Calculations on neutral Cu in an interstitial position in Ga5AlAs2Sb4 (space group Pmm2, no. 25) (24 atoms per supercell) with HSE yield a theoretical highest occupied to lowest unoccupied eigenvalue gap of 0.000 eV. Calculations on a film with its surfaces parallel to the (11-20) planes of Co3Cu (slab thickness ca. 7 Å, Miller indices {110} in the underlying cubic lattice, Ag substitution at the outermost Cu positions) with GGA-PBEsol yield a net magnetic moment μ of 1.2 Bohr magnetons per atom. Calculations on a neutral W vacancy in WMo3Ge5Si3 (space group P4mm) (48-atom cell) with r2SCAN+SOC yield an electronic density of states near the Fermi level (within about 0.4 eV) of 0.206 states/eV per atom. Calculations on TaCrGe (space group P-62m, no. 189) with GGA-PBEsol yield a bulk elastic modulus of 226 GPa. With WC, we obtain for a Mg-on-Si substitution in AlB2-type yttrium disilicide (1 in every 16 substituted) (remark: doubtful: it includes the strain energy of another functional's geometry) an energy of substitution of 0.2 eV. With HLE17, we obtain for a (100) film of NiAl2 (about 8 Å thick ({100} on the underlying tetragonal axes), with Si for the outermost Al) (remark: doubtful) an electronic density of states near the Fermi level (within about 0.2 eV) of 0.309 states/eV per atom. With GGA-PBEsol, we obtain for a neutral Ba vacancy in Ba2PdAg3Sb4 (space group P-4m2) (30-atom cell) an electronic density of states near the Fermi level (within about 0.4 eV) of 0.432 states/eV per atom. Calculations on InBiTe (space group Pnma) with r²SCAN yield a cell parameter a of 17.43 angstrom, a b of 4.431 angstrom and a cell length c of 5.607 angstrom. Calculations on the (10-11) surface of CaTiO3 (space group R-3) (13.1 Å film) with HSE yield an electron affinity χ of 0.9 eV. With r2SCAN+D3(BJ), we obtain for Pt2PdTe4Se2 (space group Cm, no. 8) a ΔHf of -0.4 eV per atom. Calculations on a neutral Cu monovacancy (site 2 of 2) in AuCu6In (space group P-6m2, no. 187) (24-atom supercell, referenced to the pure elements) with PBEsol+D3 (remark: doubtful: it includes the strain energy of another functional's geometry) yield a formation energy E_f of 1.2 eV. Calculations on Fe4Pt3Ni9 (space group Cmmm, no. 65) with r²SCAN yield a cell parameter a of 7.245 angstrom, a b of 14.53 angstrom and a cell length c of 3.623 angstrom. With r2SCAN+D3(BJ)-ATM, we obtain for the (101) surface plane of KGaPo2 (space group I4/mcm, no. 140) (11.0-Å-thick slab) a theoretical Eg (direct) of 1.386 eV. Calculations on a film with its surfaces parallel to the (11-20) planes of RbCrVCl6 (thickness ~9 Å, Br replacing the outermost Cl atoms) with HSE yield an electron affinity χ of 5.3 eV. Calculations on tetragonal potassium manganese trifluoride (space group I4/mcm, no. 140) with LDA+U (remark: not the ground state) yield a net magnetic moment μ of 1.0 Bohr magnetons per atom. Calculations on the (100) surface plane of CdHgOSe (space group Pca21, no. 29) (6.7-Å-thick slab) with HSE12s+SOC (remark: doubtful: this k-mesh is coarse for a metal) yield an electron affinity χ of 4.5 eV. Calculations on the (010) surface of V5Cu (space group Cmmm) (18.0 Å film) with r²SCAN yield an average nearest-neighbor distance of 2.477 angstrom, a film thickness measured between the outermost atomic centers of 16.02 angstrom and a min. internuclear distance of 2.408 angstrom. With TASK, we obtain for a sheet of CdI2 (space group P-3m1) (4 layers) an electron affinity χ of 3.3 eV. Calculations on a Hf-on-Y substitution (site 3 of 4) in Y4CuSn8 (space group Pmm2, no. 25) (1 in every 8 substituted) with r²SCAN yield a cell parameter a of 4.308 angstrom, a b of 4.347 angstrom, a cell length c of 17.24 angstrom, a mean distance between the dopant and its 10 nearest neighbours of 3.190 angstrom and a relative change in mean atomic volume of -1.836 %. With r²SCAN, we obtain for a Ga-on-Pt substitution in fluorite-type PtSn2 (1 in every 8 substituted) (remark: doubtful) an energy of substitution of 2.3 eV. Calculations on neutral O in an interstitial position in Sc2PBi (space group R-3m, no. 166) (28-atom supercell, referenced to the pure elements) with HSE (remark: doubtful: it includes the strain energy of another functional's geometry) yield a formation energy E_f of -1.5 eV. With optPBE-vdW, we obtain for CuTeSe (space group P213) an average volume per atom of 23 Å3/atom. Calculations on a Mn-on-Ni substitution (next to 1 Ge, 3 Ni, 6 Ru and 4 Si) in Ru2Ni5Ge2Si2 (space group P3m1, no. 156) (1 in every 15 substituted) with GGA-PBEsol yield an electronic density of states near the Fermi level (within about 0.4 eV) of 0.633 states/eV per atom, a near-EF spin polarization of -8.93 %, a total spin moment per cell of 3.294 μ_B and a maximum site-projected spin moment of 2.416 μ_B. With GGA-PBEsol, we obtain for Ta5Pd (space group Cmmm, no. 65) an average volume per atom of 17 Å3/atom.